Calculated properties

formula; space group; case; theory; remark; result
Na2In2SeTe3; C2; -; PET-OMat-S (machine-learned potential); without LO-TO splitting; highest zone-center phonon frequency 186 cm-1
Hf6Mn3Ni2Ir; Immm; -; GGA-PBEsol; -; "density of states within about 0.4 eV of the Fermi level 0.690 states/eV per atom; shear modulus (Hill average) 73.21 GPa; Young's modulus (Hill average) 193.9 GPa; highest zone-centre vibration of the computed cell 221.2 cm⁻¹; energy of mixing from Hf2MnIr and Hf2MnNi in the Fm-3m structure 8.419 meV/atom; Poisson's ratio (Hill average) 0.324"
HgZn3Se2Te2; R3m; +2% uniaxial strain along [1-100]; r2SCAN+D3(BJ); -; volume 26.9 Å³/atom
MoIr5; Cmmm; on the lattice of CrIr5; r²SCAN; -; "mean distance to the nearest neighbour 2.668 Å; mean distance from the Mo site to its 12 nearest neighbours 2.684 Å"
AgCu8; I4/mmm; -; MACE-MPA-0 (machine-learned potential); -; "shear modulus (Hill average) 44.46 GPa; Young's modulus (Hill average) 119.2 GPa; elastic constant C11 199.6 GPa; elastic constant C12 65.37 GPa; elastic constant C13 110.4 GPa; elastic constant C33 152.0 GPa"
OsSbS; P21/c; -; r²SCAN; -; "shear modulus (Hill average) 108.6 GPa; Young's modulus (Hill average) 266.1 GPa; Poisson's ratio (Hill average) 0.225; longitudinal speed of sound in a polycrystal 5.480 km/s; transverse speed of sound in a polycrystal 3.264 km/s"
SrGe2Br5Cl; Cm; -; GGA-PBEsol; -; "lowest optical phonon at the zone centre (negative if imaginary) -58.99 cm⁻¹; mean electronic relative permittivity 4.282; long-wavelength refractive index (mean over directions) 2.069"
La2Cu2GeSi; P4mm; -; r2SCAN+SOC; -; formation energy -0.64 eV/atom
Zn2Si; Fm-3m; +1% biaxial strain in the (001) plane; r2SCAN+D4; -; "density of states within about 0.2 eV of the Fermi level 0.190 states/eV per atom; mean Fermi velocity 10.12 10⁵ m/s; energy relative to the unstrained cell 0.962 meV/atom; mean in-plane stress, positive in tension 0.936 GPa"
CdPbO3; R-3; on the lattice of CdSnO3; r²SCAN; -; lowest optical phonon at the zone centre (negative if imaginary) 92.72 cm⁻¹
TiPd2Sb; P4/mmm; -; HISS; -; volume 16.4 Å³/atom
Mg2InSbO6; R3; -; r²SCAN; doubtful; hole mass (harmonic mean over directions) 2.918 m_e
Ca4AsPF2; Pmm2; -; GGA-PBEsol; -; "longitudinal speed of sound in a polycrystal 5.796 km/s; transverse speed of sound in a polycrystal 3.297 km/s; elastic Debye temperature 393.9 K"
Zr2TiPt3GeSi2; Imm2; -; HSE06; -; formation energy -1.17 eV/atom
Ba2MgS2BrCl; I4mm; -; r2SCAN0; -; volume 28.4 Å³/atom
HInSe2; R3m; -; DSH; -; calculated smallest direct gap 2.683 eV
Zr3S2Se4; P-3m1; +2% biaxial strain in the (0001) plane; rVV10; -; "energy relative to the unstrained cell 7.862 meV/atom; mean in-plane stress, positive in tension 2.481 GPa"
MgTaRh2; P4/mmm; -; GGA-PBEsol; -; volume 15.4 Å³/atom
Cs2KLuCl6; Fm-3m; -; LDA; -; "mean electronic relative permittivity 2.701; long-wavelength refractive index (mean over directions) 1.643; birefringence (extraordinary less ordinary index) 0.000"
LaTi2Si2C; P4/mmm; on the lattice of LaV2Si2C; LAK; -; density of states within about 0.2 eV of the Fermi level 0.355 states/eV per atom
delta-WN; P-6m2; +2% biaxial strain in the (10-10) plane, other dimensions held; HSE06; without LO-TO splitting; highest zone-center phonon frequency 450 cm-1
MgBeZn4S6; P3m1; on the lattice of MgBeZn4Se6; revM06; -; calculated band gap 4.49 eV
CaTlInBr4; Cm; -; GGA-PBEsol; -; volume 33.3 Å³/atom
Li2PtGa; F-43m; -; AM05; -; "density of states within about 0.2 eV of the Fermi level 0.335 states/eV per atom; mean Fermi velocity 8.770 10⁵ m/s; Drude plasma energy (mean over directions) 7.433 eV; resistivity times mean free path, ρλ (mean over directions) 8.529 10⁻¹⁶ Ω m²"
HfZrMn4; F-43m; -; HSE06; doubtful; volume 18.2 Å³/atom
W2TiMoSe8; Pmm2; +2.25% shear strain between [010] and [100]; r2SCAN+rVV10; -; "mean distance to the nearest neighbour 2.529 Å; shortest distance from Ti to its first shell of neighbours 2.518 Å; longest distance from Ti to its first shell of neighbours 2.609 Å"
RbBa2TaO5; Immm; -1.6% biaxial strain in the (010) plane; HSE06; -; calculated band gap 4.89 eV
NdNi4In; F-43m; on the lattice of NdNi4Cd; GGA-PBEsol; -; net magnetic moment 0.46 μB/atom
Co4SnSi7; P-43m; -; PET-OMAD-S (machine-learned potential); -; "shear modulus (Hill average) 61.14 GPa; Young's modulus (Hill average) 162.7 GPa; highest zone-centre vibration of the computed cell 380.7 cm⁻¹; energy of mixing from CoSi2 and CoSn2 in the Fm-3m structure 79.22 meV/atom; Poisson's ratio (Hill average) 0.331; longitudinal speed of sound in a polycrystal 6.504 km/s"
In3Al4P7; R3m; +1.2% uniaxial strain along [1-100]; HSE06; -; calculated smallest direct gap 2.533 eV
Sr3ZrAl2O9; P-3m1; -; r²SCAN; -; formation energy -3.08 eV/atom
MnFe2Al3; P4/mmm; -; WC; doubtful: it includes the strain energy of another functional's geometry; formation energy -0.28 eV/atom